## NH3 adlayer on the Rh(100) surface, 1.16 nm² cell
r2SCAN+rVV10//rev-vdW-DF2 results
average E_ads at 0.9 adsorbates/nm², negative for exothermic adsorption: -1.29 eV
average E_ads at 3.4 adsorbates/nm², negative for exothermic adsorption: -1.11 eV
average E_ads at 5.2 adsorbates/nm², negative for exothermic adsorption: -0.94 eV
average E_ads at 6.9 adsorbates/nm², negative for exothermic adsorption: -0.79 eV

## amorphous In-Ga-Zn-O (In:Ga:Zn = 1:1:2), O atom (of those within 4 Å) whose 1s level changes most at interstitial H (charge -1)
HSE06 ΔSCF on r2SCAN geometries results
remark: not checked against measurements; a learned potential made the glass; without the cell's charged background, about 0.2 eV higher per unit of positive charge; some sites include a lasting rearrangement of the glass; most sites probably have a lower form
average O 1s binding energy shift of 33 sites with respect to the O average in the defect-free film: -0.29 eV
O 1s BE shift vs. the defect-free film's O mean (lowest of 33 sites): -1.08 eV
maximum ΔE_B(O 1s) over 33 sites, referenced to the mean for O in the defect-free film: 0.47 eV
mean core-level binding-energy shift ΔE_B of O 1s (4 sites bonded to 2 In and 1 Ga, zero at the O average of the defect-free film): -0.52 eV
average O 1s binding energy shift of the 3 O atoms coordinated by 2 In, 1 Ga and 1 Zn, with respect to the O average in the defect-free film: -0.36 eV

## 2H-MoS2, Re–Cl complex (Re_Mo–Cl_S), 2H polytype, at the measured lattice, charge 0, atom: Cl with 2 Mo at 2.49 Å, 4 S at 2.97 to 3.21 Å and 1 Re at 3.12 Å, part of the defect
PBEsol ΔSCF on r2SCAN geometries results
remark: such values missed their lab check, which had only other elements
Cl 2p binding energy minus that of chlorine substituting for sulfur in charge state +1: -1.86 eV

## single HF molecule on a pristine freestanding hexagonal SiO2 bilayer, at the transition state for passing through
r2SCAN+rVV10 results
average in-plane outward relaxation of the nearest O atoms away from the guest: -0.13 angstrom
average in-plane outward relaxation of the nearest Si atoms away from the guest: 0.01 angstrom

## amorphous In-Ga-Zn-O (In:Ga:Zn = 1:2:1), O atom (neighbours Ga at 1.86 Å (which has 4 O), Zn at 2.08 Å (4 O), In at 2.15 Å (6 O), In at 2.42 Å (6 O); 2.62 Å from the defect) at an O vacancy holding one H (charge +1; as H on metal; the missing O was bonded to 1 In and 2 Ga; nearest metals Ga at 1.8 Å, In at 2.3 Å, Zn at 2.8 Å, Zn at 2.8 Å and Zn at 3.1 Å)
r2SCAN ΔSCF results
remark: not checked against measurements; a learned potential made the glass; without the cell's charged background, about 0.2 eV higher per unit of positive charge
O 1s binding energy relative to the average for oxygen in the defect-free film: -0.04 eV

## beta-Ga2O3 in C2/m, #12, Au incorporated on the Ga sublattice (Au_Ga), octahedral Ga site, neutral, 1e20 defects/cm³
PBEsol (partly with r2SCAN force constants) + T-matrix and Boltzmann transport results
remark: the same calculation in r2SCAN missed its lab check; the longest shear waves are probably too slow
avg. phonon-defect scattering rate (ΔM only, f = 1 THz): 0.38 ns⁻¹

## wurtzite GaN in P63mc, Sc on Ga's site next to a vacancy of N, charge +2, spin 1/2, about Cs symmetry, nucleus: Ga with 4 N at 1.93 to 2.04 Å, 5.13 Å from the atom with the most spin
DD-PBE0 on HSE06 geometries results
⁶⁹Ga nuclear quadrupole coupling eQV_zz/h: 24.4 MHz
Voronoi spin population of the atom: 0.004 electrons

## reaction Hf(N(CH3)2)2(NH3)(Cp)* → Hf(N(CH3)2)2(Cp)* + NH3* on Hf/N-terminated HfN(100)
optB88-vdW//rev-vdW-DF2 results
remark: this method puts whole depositions too far uphill
surface reaction energy ΔE, each adsorbate in its own cell: -0.90 eV

## TaBr5* → TaBr4* + Br* on TaSi2(10-12), Si-terminated, 3.9 N(CH3)2 nm⁻² precoverage, 1.53 nm² cell
rev-vdW-DF2 results
remark: this method missed its lab check on clean surfaces' barriers; it may split as it lands; the surface itself rearranges
activation barrier relative to the adsorbed reactant: 0.65 eV

## clean (100) surface of NiO, etch step CCl4(g) → CCl3 (on 2 Ni) + Cl (on 1 Ni), where the CCl3 is held only through its Cl, with no bond from its C to the surface (CCl4 breaking its C-Cl bond), 1.38 nm² cell
transition-state theory on RPBE//r2SCAN+rVV10 results
remark: not checked against measurements; a spin crossing wasn't calculated; no Hubbard U
log10(rate/s⁻¹) per free site, from the gas at 1 Torr and 25 °C: -11.7
log10(rate/s⁻¹) per free site, from the gas at 1 Torr and 250 °C: -5.6
log10(rate/s⁻¹) per free site, from the gas at 1 Torr and 600 °C: -2.2

## lone Br atom on free-standing monolayer h-BN with a four-atom defect hole consisting of one B site and its three neighbouring sites, at the transition state for passing through
r2SCAN+rVV10 results
remark: bonds of the sheet break open
ω_max of the guest (harmonic, fixed sheet): 321 cm^-1
harmonic wavenumber ν̃ of the 2nd highest guest mode (rigid membrane): 257 cm^-1

## the reaction Ru(PhEt)(chd)* → Ru(chd)* + PhEt* on Ru(10-15) precovered with 5.9 O per nm², 1.69 nm² cell, PhEt: ethylbenzene, chd: 1,3-cyclohexadiene
r2SCAN+rVV10//rev-vdW-DF2 results
remark: the same calculation in rev-vdW-DF2 missed its lab check on clean surfaces' barriers; the layer rearranges into a higher form than its reference, and a lower one may exist; the search may have missed a lower arrangement of the layer; the clean surface's value is doubtful
TS energy shift, covered minus clean surface, gas-referenced: 2.35 eV

## otherwise H-covered Ge(001)-2×1, reaction SiH2Cl2(g) → SiHCl2* + H* (dissociative adsorption; SiHCl2 goes to the Sn atom and H to the Ge atom) at the two atoms of one dimer (bare Ge and bare Sn), 2.56 nm² cell
r2SCAN+rVV10 results
remark: this method missed its lab check on barriers; one fragment hasn't reached its own site; the product isn't quite the equation's; the saddle may be that of another motion
reverse barrier from an intermediate: 0.83 eV

## monoclinic HfO2, H–Y complex (H_i–Y_Hf), net spin 1 μB at charge -1 and 0 μB at charge -2, in a metastable form at charge -2
DD-r2SCAN results
remark: one charge is never the lowest (negative U); a lower electronic state was found; the pair isn't bound at some charges; the host also self-traps holes; such values missed their lab check
vertical emission energy for radiative hole capture at charge state -2: 5.47 eV

## BBr3 + (CH3)2NNH2 → BBr2NHN(CH3)2 + HBr (gas-phase protonolysis)
ωB97M-V//ωB97X-D3(BJ) results
Eckart transmission coefficient for the highest-energy transition state at 100 °C: 1
Eckart transmission coefficient for the highest-energy transition state at 200 °C: 1
Eckart transmission coefficient for the highest-energy transition state at 300 °C: 1
Eckart transmission coefficient for the highest-energy transition state at 400 °C: 1

## Ru(Me-amd)2(CO)2 adsorbed on Al-terminated RuAl(100) precovered with 4.3 C2H5 per nm², 1.61 nm² cell, Me-amd: N,N'-dimethylacetamidinate
optB88-vdW//rev-vdW-DF2 results
remark: the same calculation in rev-vdW-DF2 missed its lab check on clean surfaces
adsorption energy ΔE_ads (exothermic negative): -1.28 eV